DFT results

Formula; Space group; Theory; Remark; Top optical phonon [cm-1]
rhombohedral TiTeHBr; R3m; HSE06+D3(BJ); without LO-TO splitting; 1049